Simulation summary

compound & symmetry & case & functional & remark & result \\
\hline
Cs2Pb2Cl3Br3 & P-4m2 & +2% biaxial strain in the (001) plane, other dimensions held & DFT-PBEsol & - & directional harmonic mean hole mass ⟨1/m_h*⟩⁻¹ 0.174 m_e; strain-induced change in total energy 5.089 meV/atom; average in-plane stress (tensile positive) 1.084 GPa \\
Mg4SSeTe2 & Amm2 & - & DFT (LDA) & - & directional harmonic mean hole mass ⟨1/m_h*⟩⁻¹ 0.406 m_e; relative energy E_rel (reference: Pmm2 ordering) 1.916 meV/atom \\
zinc indium scandium oxide (Zn3InScO6) & R3m, #160 & in the unit cell of Zn3InAlO6 & r2SCAN+D3(BJ) & - & directional harmonic mean hole mass ⟨1/m_h*⟩⁻¹ 1.124 m_e \\
ordered W0.75Mo0.25SSe & Cm, #8 & - & GFN1-xTB (tight binding) & - & directional harmonic mean hole mass ⟨1/m_h*⟩⁻¹ 0.767 m_e \\
Sn2HfTiO6 & Fm-3m & - & DFT-r2SCAN & - & directional harmonic mean hole mass ⟨1/m_h*⟩⁻¹ 0.392 m_e \\
MgZnHf2O6 & R3 & - & DFT-r2SCAN & doubtful & directional harmonic mean hole mass ⟨1/m_h*⟩⁻¹ 2.175 m_e \\
cubic perovskite AlBiO3 & Pm-3m & at 2.5 GPa & AM05 & doubtful & directional harmonic mean hole mass ⟨1/m_h*⟩⁻¹ 1.198 m_e \\
ordered In0.5Al0.5GaS3 & Cm, #8 & - & DFT-PBEsol & doubtful & directional harmonic mean hole mass ⟨1/m_h*⟩⁻¹ 1.499 m_e \\
rubidium nickel fluoride (RbNiF3) & Pm-3m, #221 & - & DFT (LDA) & doubtful & directional harmonic mean hole mass ⟨1/m_h*⟩⁻¹ 6.711 m_e \\
rhombohedral KNbO3 & R3m, #160 & [11-20] axis strained by +1%, remaining dimensions unchanged & DFT-r2SCAN & doubtful & directional harmonic mean hole mass ⟨1/m_h*⟩⁻¹ 1.652 m_e \\
ordered Ba0.5Sr0.5HfO3 & Cmmm, #65 & - & DFT-r2SCAN & - & directional harmonic mean hole mass ⟨1/m_h*⟩⁻¹ 1.227 m_e \\
Ga2BP3 & P3m1 & - & DFT-PBEsol & - & directional harmonic mean hole mass ⟨1/m_h*⟩⁻¹ 0.240 m_e \\
cadmium manganese telluride (Cd3MnTe4) & Pmm2, #25 & (001) in-plane biaxial strain of +4.5%, no out-of-plane cell relaxation & r2SCAN+rVV10 & - & directional harmonic mean hole mass ⟨1/m_h*⟩⁻¹ 0.278 m_e; maximum atom-resolved spin moment 4.499 Bohr magnetons \\
MgHfSi2O7 & C2, #5 & under biaxial strain of -2.4% in the (010) plane & r2SCAN+D3(BJ)-ATM & - & directional harmonic mean hole mass ⟨1/m_h*⟩⁻¹ 2.566 m_e; strain-induced change in total energy 10.56 meV/atom; average in-plane stress (tensile positive) -6.252 GPa \\
AlAsO4 & P3121 & - & DFT-PBEsol & doubtful & directional harmonic mean hole mass ⟨1/m_h*⟩⁻¹ 4.044 m_e \\
BaSrHfSnO6 & F-43m & - & DFT-PBEsol & doubtful & directional harmonic mean hole mass ⟨1/m_h*⟩⁻¹ 1.157 m_e \\
ordered Mg1.5Cd0.5NI & Cmm2, #35 & - & DFT-PBEsol & doubtful & directional harmonic mean hole mass ⟨1/m_h*⟩⁻¹ 0.570 m_e \\
ordered Ga0.5Al0.5N & P3m1, #156 & under biaxial strain of -1.6% in the (0001) plane & DFT-PBEsol & - & directional harmonic mean hole mass ⟨1/m_h*⟩⁻¹ 0.656 m_e; strain-induced change in total energy 8.159 meV/atom; average in-plane stress (tensile positive) -7.524 GPa \\
wurtzite BN & - & under biaxial strain of -0.8% in the (11-20) plane & DFT-PBE & - & directional harmonic mean hole mass ⟨1/m_h*⟩⁻¹ 0.696 m_e; strain-induced change in total energy 2.451 meV/atom; average in-plane stress (tensile positive) -8.343 GPa \\
tin zinc telluride (SnZnTe2) & - & two-dimensional crystal, strained -1.5% along both in-plane axes & DFT-PBEsol & - & directional harmonic mean hole mass ⟨1/m_h*⟩⁻¹ 0.183 m_e; strain-induced change in total energy 3.916 meV/atom; average in-plane stress (tensile positive) -0.999 N/m \\
LiMg6GaO8 & P4/mmm & +2% uniaxial strain along [110], other dimensions held & MS2 & doubtful & directional harmonic mean hole mass ⟨1/m_h*⟩⁻¹ 1.390 m_e \\
K4P3I3 & Cm, #8 & - & rev-vdW-DF2 & doubtful & directional harmonic mean hole mass ⟨1/m_h*⟩⁻¹ 0.882 m_e \\
lead aluminum titanium oxide (PbAl2TiO6) & I-42m, #121 & at 15 gigapascals & AM05 & - & directional harmonic mean hole mass ⟨1/m_h*⟩⁻¹ 0.726 m_e \\
B1 RbBr & - & -1% [001] uniaxial strain & r2SCAN+D3(BJ) & - & directional harmonic mean hole mass ⟨1/m_h*⟩⁻¹ 1.446 m_e; strain-induced change in total energy 0.529 meV/atom; stress along the uniaxial loading direction (positive for tension) -0.411 GPa \\